Simulation summary

crystal; space group; system; experimental value; theory; remark; result
Cd5S3Se2; Imm2; neutral O_i center, 30-atom host supercell; -; DFT-HSE06; -; "calculated maximum gap around the Fermi energy 1.653 eV; calculated energy gap between occupied and unoccupied states 1.653 eV"
Ti2GaC; R3m; (11-20) slab, 9.1 Å thick film; -; optB88-vdW; doubtful: it includes the strain energy of another functional's geometry; surface formation energy 2.50 J/m^2
Co2SnGe; P21/c; (001) slab, 8.1 Å thick film; -; HISS; doubtful: it includes the strain energy of another functional's geometry; surface formation energy 2.15 J/m^2
CsVSe2; C2/c; (001) slab, 10.6 Å thick film; -; DFT-HSE06; doubtful: this k-mesh is coarse for a metal; E_vac − E_CBM 3.26 eV
CaTi2O4; Cmcm; Pd_Ti center, substituted fraction x = 1/12; -; DFT-HSE06; doubtful: the cell isn't fully relaxed; DOS within ~0.4 eV of EF 0.093 states/eV per atom
ScBi2SbSe6; Cm; -; -; r2SCAN+D3(BJ); -; electron effective mass m* 0.29 m_e
Li2TeCl6; P-31m; isolated sheet, 1 monolayer; -; vdW-DF3-opt1; -; mh* (harmonic average over directions) 2.856 m_e
La2ZnIrO6; P21/c; -; -; DFT-r2SCAN; -; total magnetic moment per atom 0.10 Bohr magnetons per atom
TaPd9Ga2; P4/mmm; neutral Vac_Pd center (site 4 of 4), 48-atom supercell, referenced to the pure elements; -; DFT-HSE06; doubtful: it includes the strain energy of another functional's geometry; E_form 1.94 eV
YSc2Zn; P4mm; neutral Zn_Sc center (13-fold site), 32-atom host supercell; -; DFT-r2SCAN; -; DOS within ~0.4 eV of EF 1.241 states/eV per atom
Hf2TaSe4Te2; C2/m; -; -; r2SCAN+D3(BJ); -; "length of lattice vector a 14.39 Å; lattice constant b 3.727 Å; c 9.394 Å; crystal density 7.779 g/cm3; ⟨dNN⟩ 2.666 Å; β angle of the conventional unit cell 110.0 deg"
FePt4; I4/m; (110) slab, 8.7 Å thick film; -; PBEsol+DMFT; -; "largest long-lived d-shell local moment in the paramagnetic state 2.915 Bohr magnetons; largest instantaneous d-electron local moment 3.058 Bohr magnetons"
Sc5BiTe4; Immm; (010) slab, 8.8 Å thick film; -; EV93; -; DOS within ~0.2 eV of EF 0.637 states/eV per atom
MgZnSi2P4; I-4; Be_Mg center, substituted fraction x = 1/5; -; evGW0@PBEsol; -; "calculated maximum gap around the Fermi energy 1.905 eV; calculated energy gap between occupied and unoccupied states 1.905 eV"
Hf3In; P63/mmc; -; -; DFT (LDA); -; formation energy from the elements -0.20 eV/atom
PbMn2Br6; C2/m; isolated sheet, 1 monolayer; -; HISS; doubtful; mh* (harmonic average over directions) 1.794 m_e
Zn5S4Se; I-4; -; -; SevenNet-0+D3(BJ) (machine-learned potential); -; "G_Hill 28.58 GPa; E_Hill 75.96 GPa; c11 105.2 GPa; c12 54.30 GPa; c13 62.33 GPa; c33 97.12 GPa"
hexagonal titanium diboride; -; (10-11) slab, 8.1 Å thick film; bulk TiB2 (P6/mmm): band gap = 0 eV (a metal, no gap); HSE12s; -; calculated energy band gap 0.00 eV
Pb7Se6Te; C2/m; (001) surface, 9.6 Å film; -; DFT (LDA); doubtful: it includes the strain energy of another functional's geometry; surface formation energy 0.46 J/m^2
HfPdAgAl; F-43m; (110) surface, 11.4 Å film; -; rev-vdW-DF2; -; work function Φ 4.35 eV
Ta3Nb8; C2/m; Hf_Ta center (site 1 of 2), dopant: Hf, 11.1%; -; DFT-r2SCAN; -; "length of lattice vector a 13.59 Å; lattice constant b 4.720 Å; c 7.165 Å; ⟨d⟩ from the doped site to its 8 NNs 2.927 Å; relative variation of the volume per atom 0.576 %"
wurtzite-stannite Cu2CdSiSe4; -; -; -; DD-RSH-CAM; -; "calculated maximum gap around the Fermi energy 2.060 eV; calculated energy gap between occupied and unoccupied states 2.060 eV"
Mo4Cr5; I4/mmm; -; -; DFT-HSE06; doubtful: it includes the strain energy of another functional's geometry; formation energy from the elements 0.67 eV/atom
Cs5Hg19; I4/m; In_Hg center (4-fold site), substituted fraction x = 1/19; -; DFT-HSE06; doubtful: it includes the strain energy of another functional's geometry; substitution energy 0.45 eV
TiTaNbRu3; P4mm; neutral Nb_Ta center, 24-atom host supercell; -; DFT-HSE06; -; DOS within ~0.4 eV of EF 0.558 states/eV per atom
In4AlN5; I-4m2; (100) slab, 6.9 Å thick film; -; TASK; doubtful: the cells may differ in a second way, such as a distortion that only some of them made, so their differences needn't come from the stated change; E_vac − E_CBM 3.76 eV
MgZnCo4S8; F-43m; neutral Vac_S center (next to 3 Co and 1 Mg), 28-atom supercell, referenced to the pure elements; -; DFT-PBEsol; -; E_form 2.14 eV
NbRu3Ge2; P4/mmm; neutral Vac_Ge center, 24-atom host supercell; -; DFT-HSE06; -; DOS within ~0.4 eV of EF 0.419 states/eV per atom
VPt; P4/mmm; -; -; DFT-r2SCAN; -; formation energy from the elements -0.62 eV/atom
BaCa2Au2; I4/mmm; -; -; DFT-PBEsol; -; lowest zone-center optical phonon frequency (negative if imaginary) 43.28 cm⁻¹
Ni3CuAl4; Pmmm; Zn_Al center (next to 8 Ni), substituted fraction x = 1/16; -; DFT-r2SCAN; -; DOS within ~0.4 eV of EF 0.335 states/eV per atom
TiW4; I4/m; (110) surface, 5.0 Å film; -; DFT-PBEsol; -; work function Φ 4.22 eV